DFT-HSE06 gives AuMgY₂ in Fm-3m, cubic (-2% biaxial strain in the (111) plane) a theoretical Eg of 0.00 eV.
GLLB-SC predicts that O₁₂Tl₆W in R-3, rhombohedral (+6.75% shear strain between [11-20] and [0001]) has a theoretical Eg of 1.10 eV.
DFT-PBEsol predicts that Au8AgSn2 in C2/m (-1.5% uniaxial strain along [100], other dimensions held) has a theoretical Eg of 0.00 eV.
DFT-PBEsol predicts that D022 Pd₃Ta (+1.6% uniaxial strain along [100]) has a theoretical Eg of 0.00 eV.
AM05 predicts that Ag3Al5 in Pmmm has a theoretical Eg of 0.00 eV.
DFT-HSE06 gives AgAsBaSr in F-43m, cubic a theoretical Eg of 0.41 eV.
DFT-PBEsol gives PtNiCu2Al6 in P3m1 a theoretical Eg of 0.00 eV.
M06-HF gives CdF₄Pb in P4/mmm, tetragonal (at 15 GPa) a theoretical Eg of 11.81 eV.
DFT-PBEsol predicts that HfO₄V in P-42₁m, tetragonal has a theoretical Eg of 0.00 eV.
DFT-HSE06 gives CoFeSi in Pnma, orthorhombic (at 5 GPa) a theoretical Eg of 0.00 eV.
DFT-r2SCAN gives O₈Ti₃V in Immm, orthorhombic (-1.5% biaxial strain in the (100) plane) a theoretical Eg of 0.34 eV.
GLLB-SC predicts that MgPbSSe in R3m, rhombohedral has a theoretical Eg of 1.57 eV.